{"compound": "a-InGaZnO₄ (low density, 5.24 g/cc)", "system": "O atom (bonded to 2 In, 1 Ga and 1 Zn; 3.75 Å from the defect) at an O vacancy (charge +2; the missing O was bonded to 2 Ga and 2 Zn; nearest metals Zn at 1.8 Å, Zn at 2.5 Å, Ga at 2.5 Å, Ga at 2.6 Å and Zn at 3.5 Å)", "method": "r2SCAN", "remark": "such values missed their lab check; a learned potential made the glass; includes a lasting rearrangement of the glass", "¹⁷O quadrupolar coupling constant C_Q [MHz]": -0.81, "asymmetry η_Q of the quadrupole coupling tensor": 0.64}